- AbC AbC-stacked parallel CdCl2-on-SnSe2 heterobilayer, anion positions in capital letters, lowest plane first, strained to remove the lattice mismatch: optB86b-vdW (remark: not checked against measurements) VBM relative to the vacuum level above -6.028 eV, vacuum-aligned CBM (top-side vacuum reference) -5.301 eV
- hexagonal-phase La2O3(0001), bare, band of the umbrella of CH3 bonded to N (mixed with the antisymmetric deformation of CH3 bonded to N; 2 modes per cell) at the reacting site after the step SiMe3(NMe2) → SiMe3* + NMe2*, computational cell 1.2 nm² in area: rev-vdW-DF2 (remark: not checked against measurements; the product may have lower forms) infrared intensity I⊥ (per cell, field perpendicular to the surface plane) 0.6 km/mol